Computed values

With r2SCAN+rVV10, we obtain for YSbSe3 [P21/m, #11] a 11 component of the elastic stiffness tensor in Voigt notation of 73.1 GPa, a 12 component of the elastic stiffness tensor in Voigt notation of 23.6 GPa, a 13 component of the elastic stiffness tensor in Voigt notation of 22.9 GPa, a 22 component of the elastic stiffness tensor in Voigt notation of 81.2 GPa, a 23 component of the elastic stiffness tensor in Voigt notation of 17.7 GPa and a 33 component of the elastic stiffness tensor in Voigt notation of 31.8 GPa. Calculations on lanarkite-type Pb2O5Se with r²SCAN yield a 44 component of the elastic stiffness tensor in Voigt notation of 6.7 GPa, a 55 component of the elastic stiffness tensor in Voigt notation of 23.3 GPa, a 66 component of the elastic stiffness tensor in Voigt notation of 13.2 GPa, a 15 component of the elastic stiffness tensor in Voigt notation of 7.2 GPa, a 25 component of the elastic stiffness tensor in Voigt notation of 4.1 GPa and a 35 component of the elastic stiffness tensor in Voigt notation of -15.7 GPa. With r2SCAN+U, we obtain for CuMn2As2O8 [P-1, #2] a 44 component of the elastic stiffness tensor in Voigt notation of 30.8 GPa, a 55 component of the elastic stiffness tensor in Voigt notation of 29.7 GPa, a 66 component of the elastic stiffness tensor in Voigt notation of 44.0 GPa, a 14 component of the elastic stiffness tensor in Voigt notation of -10.2 GPa, a 15 component of the elastic stiffness tensor in Voigt notation of 27.9 GPa and a 16 component of the elastic stiffness tensor in Voigt notation of -7.5 GPa. Calculations on ScSr2F7 [P21/c, #14] with r²SCAN yield a 44 component of the elastic stiffness tensor in Voigt notation of 40.6 GPa, a 55 component of the elastic stiffness tensor in Voigt notation of 44.6 GPa, a 66 component of the elastic stiffness tensor in Voigt notation of 43.7 GPa, a 15 component of the elastic stiffness tensor in Voigt notation of -2.0 GPa, a 25 component of the elastic stiffness tensor in Voigt notation of -1.7 GPa and a 35 component of the elastic stiffness tensor in Voigt notation of 2.8 GPa.